Simulation summary

formula & space group & case & method & remark & result \\
\hline
amorphous Ga2O3 & - & O atom (bonded to 4 Ga; 3.50 Å from the defect) at an O vacancy (charge +2; the missing O was bonded to 3 Ga; nearest metals Ga at 2.2 Å, Ga at 2.3 Å, Ga at 2.7 Å, Ga at 3.3 Å and Ga at 3.8 Å) & r2SCAN meta-GGA & not checked against measurements; a learned potential made the glass; without the cell's charged background, about 0.2 eV higher per unit of positive charge; with the core hole its sign may differ & initial-state O 1s core-level binding energy shift relative to the O average in the defect-free film -0.29 eV; initial-state O 1s core-level shift (CLS) from the same atom's binding energy in the pristine structure 0.14 eV \\
gaseous Se(SH) & - & name: (sulfanyl)selenium & ωB97X-D3(BJ) & - & ZPVE 0.252 eV \\
w-aluminium nitride & - & interstitial N (N_i), charge -3, atom: Al with 5 N at 1.85 to 2.05 Å, 2.0 Å from the defect & HSE06 ΔSCF on r2SCAN geometries & such values missed their lab check, which had only other elements & binding-energy shift of the Al 2p photoemission peak from its position in the defect-free material -1.93 eV \\
amorphous 3:1:2 indium-gallium-zinc oxide & - & Zn atom (bonded to 4 O; 3.21 Å from the defect) at an O vacancy holding one H (charge +1; as H on metal; the missing O was bonded to 2 In and 1 Ga; nearest metals Ga at 1.8 Å, In at 2.2 Å, In at 2.4 Å, Ga at 3.4 Å and Zn at 3.5 Å) & r2SCAN meta-GGA & not checked against measurements; a learned potential made the glass; without the cell's charged background, about 0.2 eV higher per unit of positive charge; with the core hole its sign may differ & initial-state Zn 1s core-level binding energy shift relative to the Zn average in the defect-free film 0.37 eV; initial-state Zn 1s core-level shift (CLS) from the same atom's binding energy in the pristine structure 0.11 eV \\
product complex (PC) for the ligand exchange SiCl4(g) + Al(CH3)3(g) → SiCl3CH3(g) + Al(CH3)2Cl(g) & - & in the singlet electronic state & PBE0-D3(BJ)//ωB97X-D3(BJ) & not checked against measurements & ΔH_298 with respect to the isolated reactants -135.9 kJ/mol \\
pristine CoSi2(111) terminated by a complete Si–Co–Si triple layer & - & O atom (in C2F3O; bonded to C, and to Si of the surface) of reacted CF3COOH (split into OH (on Co and Si) and C2F3O (on Co and Si)), θ = 0.91 nm⁻² & r2SCAN+rVV10 & other products may be lower & d(O–C) 1.31 Å; O–Si bond length to the surface 1.77 Å; height above the topmost non-hydrogen atom of the adsorbate-free surface 1.6 Å \\
the product complex of the gas-phase ligand exchange MoCl4 + Al(N(CH3)2)3 → Mo(N(CH3)2)Cl3 + Al(N(CH3)2)2Cl & - & triplet & PW6B95-D3(BJ)//ωB97X-D3(BJ) & not checked against measurements & ΔH_298 with respect to the isolated reactants -221.8 kJ/mol \\
gas-phase reaction Hf(NHEt)(NMe2)3 → Hf(NMe2)3 + NHEt & - & - & a collision-limit estimate on CCSD(T)//PBE0-D3(BJ) & not checked against measurements & upper limit of log10 k∞ (k∞ in s⁻¹) at 200 °C -27.0; upper limit of log10 k∞ (k∞ in s⁻¹) at 300 °C -18.9; upper limit of log10 k∞ (k∞ in s⁻¹) at 400 °C -13.2 \\
CO/HfN(100), Hf/N-terminated surface & - & simulation cell of 1.03 nm² in the surface plane & r2SCAN+rVV10//rev-vdW-DF2 & not checked against measurements & average adsorption energy per adsorbate at a coverage of 1.0 nm⁻² (negative if bound) -1.40 eV; average adsorption energy per adsorbate at a coverage of 3.9 nm⁻² (negative if bound) -1.27 eV; average adsorption energy per adsorbate at a coverage of 5.8 nm⁻² (negative if bound) -1.26 eV; average adsorption energy per adsorbate at a coverage of 7.8 nm⁻² (negative if bound) -1.25 eV; average adsorption energy per adsorbate at a coverage of 9.7 nm⁻² (negative if bound) -1.24 eV; average adsorption energy per adsorbate at a coverage of 10.7 nm⁻² (negative if bound) -1.16 eV \\
alpha-quartz silicon(IV) oxide & P3221 & C–Zr defect pair (C_Si–Zr_Si), charge 0, C1 symmetry, local vibrational mode: the 4th highest of 5, in a phonon gap & r2SCAN meta-GGA & the structure may be metastable in r2SCAN & fractional contribution of the defect's carbon atom to the kinetic energy of the mode 0.24; proportion of the vibrational mode's kinetic energy carried by an O neighbour 1.39 Å away from the C of the defect (greater share of 2 such neighbours) 0.23; fraction of the mode's kinetic energy on a nearby Si atom (largest contribution among 3 such atoms) 0.16; fractional contribution to the mode's kinetic energy from the smaller contributor of 2 oxygen atoms 1.39 Å from the defect's carbon 0.13; normalized kinetic energy distribution (KED) weight in the mode for a neighboring O atom 1.42 Å away from the defect's C 0.08; mode kinetic energy fraction on the 2nd-largest contributor of 3 nearby Si atoms 0.04 \\
CH3C(O)O adsorbed on Ir(111) & - & - & rev-vdW-DF2 & - & shortest O-Ir distance (adsorbate O, surface Ir) 2.09 Å; maximum C–H bond distance in the adsorbate 1.10 Å; C–C bond length in the adsorbate 1.50 Å; C-O bond length of the adsorbed species 1.27 Å \\
monoclinic P21/c ZrO2 co-doped with Lu (3.12%) and Ta (3.12%) on the cation sublattice & - & 0 GPa, Zr30LuTaO64 quasirandom supercell, single configuration & r2SCAN+rVV10 & not checked against measurements & tr(ε∞)/3 4.90 \\